Calculated properties

At the r2SCAN meta-GGA level, V substituting for Mo in β-MoB2 (R-3m) (1 in 8) shows an electronic DOS in a window of about ±0.4 eV centered on the Fermi energy of 0.303 states/eV per atom.
At the MVS level, Mn_As× in Sc₃Zr₃MnAs₂ (P31m) (27-atom cell) shows an electronic DOS in a window of about ±0.4 eV centered on the Fermi energy of 0.865 states/eV per atom, a spin polarization ratio near the Fermi energy of 14.70 %, a total magnetic moment per cell of 6.459 Bohr magnetons and a largest local magnetic moment (spin contribution) of 3.637 Bohr magnetons.
At the HSE06 hybrid DFT level, Co_Pt (next to 12 Pt) in Pt₇Cu (Fm3̄m) (1 in 28) shows an electronic DOS in a window of about ±0.4 eV centered on the Fermi energy of 0.700 states/eV per atom, a spin polarization ratio near the Fermi energy of -5.91 % and a largest local magnetic moment (spin contribution) of 2.507 Bohr magnetons.
According to HSEsol+SOC, W3CrB4 (P1) has an electronic DOS in a window of about ±0.4 eV centered on the Fermi energy of 0.302 states/eV per atom.
According to r2SCAN+SOC, a neutral Ca-on-Pt antisite in CaPt3B (P-6m2) (30-atom cell) has an electronic DOS in a window of about ±0.4 eV centered on the Fermi energy of 0.297 states/eV per atom.
At the HISS level, Pb substituting for Si in Nb3Si2 (P4/mbm) (1 in 12) shows an electronic DOS in a window of about ±0.4 eV centered on the Fermi energy of 0.402 states/eV per atom.
According to HSEsol, γ-TiAl (P4/mmm) has an electronic DOS in a window of about ±0.4 eV centered on the Fermi energy of 0.587 states/eV per atom.
At the rev-vdW-DF2 level, Au_Pt (7-fold site) in SrPt₃Si₂ (P6₃/mmc) (1 in 18) (remark: doubtful) shows an electronic DOS in a window of about ±0.4 eV centered on the Fermi energy of 0.388 states/eV per atom.
At the HSE06 hybrid DFT level, Ni₈PtSi₃ (P1) (close pair) shows an electronic DOS in a window of about ±0.4 eV centered on the Fermi energy of 0.371 states/eV per atom.
According to SOGGA, Cl_O (next to 2 Ca and 3 Ti) in CaTi₂O₄ (Cmcm) (1 in 24) has an electronic DOS in a window of about ±0.4 eV centered on the Fermi energy of 0.434 states/eV per atom.
At the GGA-PBEsol level, Sb_Nb in NbIr (P4/mmm) (1 in 16) shows an electronic DOS in a window of about ±0.4 eV centered on the Fermi energy of 0.772 states/eV per atom.
At the r2SCAN meta-GGA level, Lu_Sc (9-fold site) in Sc₆Ru₅Sn (C2/m) (1 in 12) shows an electronic DOS in a window of about ±0.4 eV centered on the Fermi energy of 0.403 states/eV per atom.